{"formula": "trigonal Ba3ZnNb2O9 (barium zinc niobate)", "sg": "#164", "xc": "PBE0", "cell volume per atom [Å³ per atom]": 13.7}
{"formula": "monoclinic ZrSrSi2O7", "sg": "#14", "case": "(011) facet", "xc": "r2SCAN", "γ_surf [J/m2]": 1.15}
{"formula": "anticotunnite magnesium silicide", "measured": "Mg2Si (Fm-3m): density 1.94 g/cm³ (300 K)", "xc": "r2SCAN", "crystallographic density Dx [g/cm³]": 2.17, "energy relative to the most stable decomposition products [meV/atom]": 89, "cohesive energy [eV/atom]": 2.81, "Fermi-level density of states [per eV per atom]": 0.12}
{"formula": "orthorhombic Rh2Y7Te2", "sg": "#44", "case": "(001) facet", "xc": "r2SCAN", "γ_surf [J/m2]": 0.87}
{"formula": "triclinic RuZr6O", "sg": "#2", "case": "(213) facet", "xc": "r2SCAN", "γ_surf [J/m2]": 1.88}
{"formula": "monoclinic IrSnO4", "sg": "#14", "case": "(10-1) facet", "xc": "r2SCAN", "γ_surf [J/m2]": 1.81}
{"formula": "rhombohedral MoDy6O12", "sg": "#148", "xc": "r2SCAN", "bulk modulus B [GPa]": 161}
{"formula": "triclinic ordered BeCdGe2Sb0.125P3.875", "sg": "#1", "case": "(1-10) facet", "xc": "r2SCAN", "γ_surf [J/m2]": 0.80}